{"formula": "sinoite (Si2N2O)", "case": "vacancy–H complex (V_O–H_i)", "xc": "PBE0", "remark": "v_O–H_i(+3) is lower with its parts further apart", "E_b (V_O^{••} + H_i^{•} → (V_O–H_i)^{•••}, positive means attraction) [eV]": -1.82}
{"formula": "InGaZnO4", "sg": "P2/m", "case": "N on O's site next to a vacancy of O, an ordered alloy", "xc": "HSE", "remark": "the host may rearrange around N_O–v_O(+7); N_O–v_O(+7) may not be converged; N_O(+5) may not be converged", "E_b (N_O^{•••••} + V_O^{••} → (N_O–V_O)^{•••••••}, positive means attraction) [eV]": -1.73}
{"formula": "monoclinic HfO2", "case": "Nb–Sc complex (NbHf–ScHf)", "xc": "r²SCAN", "E_b (Nb_Hf^{•} + Sc_Hf′ → (Nb_Hf–Sc_Hf)^{×}, positive means attraction) [eV]": 0.29, "E_b (Nb_Hf^{×} + Sc_Hf′ → (Nb_Hf–Sc_Hf)′, positive means attraction) [eV]": 0.05, "E_b (Nb_Hf′ + Sc_Hf′ → (Nb_Hf–Sc_Hf)′′, positive means attraction) [eV]": -0.16}
{"formula": "c-In2O3", "case": "vacancy–H complex (V_O–H_i)", "xc": "HSE", "E_b (V_O^{••} + H_i^{•} → (V_O–H_i)^{•••}, positive means attraction) [eV]": -0.54}
{"formula": "cubic GaAs", "case": "N–Se complex (NAs–SeAs)", "xc": "HSE", "remark": "the host may rearrange around N_As–Se_As(-1)", "E_b (n-type limit, E_F = E_c, positive means attraction) [eV]": 0.06}
{"formula": "ZnTe", "sg": "F-43m, no. 216", "case": "N–N complex (NTe–NTe)", "xc": "HSE", "remark": "the host may rearrange around N_Te–N_Te(+2)", "E_b (N_Te′ + N_Te′ + 4 h⁺ → (N_Te–N_Te)^{••}, positive means attraction) [eV]": 2.30}
{"formula": "wurtzite GaN", "sg": "P63mc, no. 186", "case": "Ca–Fe complex (CaGa–FeGa)", "xc": "r²SCAN", "E_b (Ca_Ga^{×} + Fe_Ga^{×} → (Ca_Ga–Fe_Ga)^{×}, positive means attraction) [eV]": 0.70, "E_b (Ca_Ga′ + Fe_Ga^{×} → (Ca_Ga–Fe_Ga)′, positive means attraction) [eV]": 0.13}
{"formula": "4H-SiC", "sg": "P63mc", "case": "As on Si's site next to P on C's site", "xc": "HSE", "remark": "As_Si–P_C(+2) can rearrange into a lower defect", "E_b (As_Si^{•} + P_C^{•} → (As_Si–P_C)^{••}, positive means attraction) [eV]": -0.52}
{"formula": "rock-salt MgO", "case": "Al–B complex (AlMg–BMg)", "xc": "r²SCAN", "remark": "Al_Mg–B_Mg can rearrange into a lower defect", "E_b (Al_Mg^{•} + B_Mg^{•} → (Al_Mg–B_Mg)^{••}, positive means attraction) [eV]": 0.00, "E_b (Al_Mg^{•} + B_Mg^{×} → (Al_Mg–B_Mg)^{•}, positive means attraction) [eV]": 0.26}
{"formula": "tungstenite (WS2)", "sg": "P63/mmc, no. 194", "case": "Mo–vacancy complex (MoW–VW)", "xc": "HSE", "E_b (Mo_W^{×} + V_W^{×} → (Mo_W–V_W)^{×}, positive means attraction) [eV]": -0.10, "E_b (Mo_W^{×} + V_W′ → (Mo_W–V_W)′, positive means attraction) [eV]": -0.02, "E_b (Mo_W^{×} + V_W′′ → (Mo_W–V_W)′′, positive means attraction) [eV]": 0.00}
{"formula": "diamond-cubic Ge", "sg": "Fd-3m", "case": "Sn on Ge's site next to interstitial O", "xc": "r²SCAN", "E_b (Sn_Ge^{×} + O_i^{×} → (Sn_Ge–O_i)^{×}, positive means attraction) [eV]": -0.07}
{"formula": "beta-Ga2O3", "sg": "C2/m", "case": "Li on Ga's site next to interstitial H", "xc": "PBE0", "remark": "the host may rearrange around Li_Ga–H_i(+2)", "E_b (Li_Ga^{•} + H_i^{•} → (Li_Ga–H_i)^{••}, positive means attraction) [eV]": 0.41}
{"formula": "wurtzite ZnO", "sg": "P63mc, no. 186", "case": "Cu–H complex (Cu_Zn–H_i)", "xc": "HSE", "E_b (p-type limit, E_F = E_v, positive means attraction) [eV]": 0.26, "E_b (E_F = E_v + E_g/2, positive means attraction) [eV]": 0.46, "E_b (n-type limit, E_F = E_c, positive means attraction) [eV]": 1.29, "E_b (neutral defects, positive means attraction) [eV]": 1.29}
{"formula": "ordered Hf0.5Zr0.5O2", "sg": "Pc, no. 7", "case": "Ga–Mg complex (GaHf–MgHf), an ordered alloy", "xc": "r²SCAN", "remark": "the host may rearrange around Ga_Hf–Mg_Hf(+2); the host may rearrange around Ga_Hf(+1); the host may rearrange around Mg_Hf(+1); a lower state of Mg_Hf(+1) may be missing", "E_b (Ga_Hf^{•} + Mg_Hf^{•} → (Ga_Hf–Mg_Hf)^{••}, positive means attraction) [eV]": 0.80}
{"formula": "zinc-blende ZnSe", "sg": "F-43m, no. 216", "case": "Li–Li complex (LiZn–LiZn)", "xc": "HSE", "E_b (p-type limit, E_F = E_v, positive means attraction) [eV]": 0.60, "E_b (E_F = E_v + E_g/2, positive means attraction) [eV]": -0.43, "E_b (n-type limit, E_F = E_c, positive means attraction) [eV]": -0.43, "E_b (neutral defects, positive means attraction) [eV]": 0.60}
{"formula": "wurtzite AlN", "sg": "P63mc, no. 186", "case": "Sc–Zr complex (ScAl–ZrAl)", "xc": "HSE", "E_b (p-type limit, E_F = E_v, positive means attraction) [eV]": 0.01, "E_b (E_F = E_v + E_g/2, positive means attraction) [eV]": 0.01, "E_b (n-type limit, E_F = E_c, positive means attraction) [eV]": 0.69, "E_b (neutral defects, positive means attraction) [eV]": 0.26}
{"formula": "zinc-blende CdTe", "case": "Br–vacancy complex (BrTe–VCd)", "xc": "HSE", "E_b (Br_Te^{•} + V_Cd^{×} → (Br_Te–V_Cd)^{•}, positive means attraction) [eV]": 0.54, "E_b (Br_Te^{•} + V_Cd′′ → (Br_Te–V_Cd)′, positive means attraction) [eV]": 1.00}
{"formula": "hafnon (HfSiO4)", "case": "B–Si complex (BSi–SiHf)", "xc": "HSE", "remark": "the host may rearrange around B_Si–Si_Hf(+2); the host may rearrange around Si_Hf(+2)", "E_b (p-type limit, E_F = E_v, positive means attraction) [eV]": 0.80}
{"formula": "rutile GeO2", "case": "Sb–vacancy complex (SbGe–VGe)", "xc": "HSE", "remark": "v_Ge(-4) may not be converged; v_Ge can rearrange into a lower defect", "E_b (n-type limit, E_F = E_c, positive means attraction) [eV]": 1.85}
{"formula": "sapphire (Al2O3)", "case": "Ge–Mg complex (GeAl–MgAl)", "xc": "HSE", "E_b (Ge_Al^{•} + Mg_Al^{×} → (Ge_Al–Mg_Al)^{•}, positive means attraction) [eV]": 0.10, "E_b (Ge_Al^{•} + Mg_Al′ → (Ge_Al–Mg_Al)^{×}, positive means attraction) [eV]": 0.60, "E_b (Ge_Al′ + Mg_Al′ → (Ge_Al–Mg_Al)′′, positive means attraction) [eV]": -0.37}
{"formula": "α-quartz SiO2", "case": "Ga–Sn complex (GaSi–SnSi)", "xc": "r²SCAN", "remark": "some electrons of Ga_Si–Sn_Si(-2) may be the host's own", "E_b (Ga_Si′ + Sn_Si′ → (Ga_Si–Sn_Si)′′, positive means attraction) [eV]": -0.99}
{"formula": "zinc-blende InP", "sg": "F-43m, no. 216", "case": "S–Sn complex (SP–SnIn)", "xc": "r²SCAN", "E_b (S_P^{•} + Sn_In^{•} → (S_P–Sn_In)^{••}, positive means attraction) [eV]": -0.55}
{"formula": "diamond cubic Si", "case": "Te–C complex (Te_Si–C_i)", "xc": "HSE", "remark": "the host may rearrange around Te_Si–C_i(0)", "E_b (Te_Si^{×} + C_i^{×} → (Te_Si–C_i)^{×}, positive means attraction) [eV]": 1.65}
{"formula": "rutile SnO2", "sg": "P42/mnm", "case": "vacancy of O next to a vacancy of Sn", "xc": "PBE0", "remark": "the host may rearrange around v_O–v_Sn(+1); v_O–v_Sn can rearrange into a lower defect; the host may rearrange around v_Sn(-1); v_Sn can rearrange into a lower defect", "E_b (V_O^{••} + V_Sn′ → (V_O–V_Sn)^{•}, positive means attraction) [eV]": 3.05}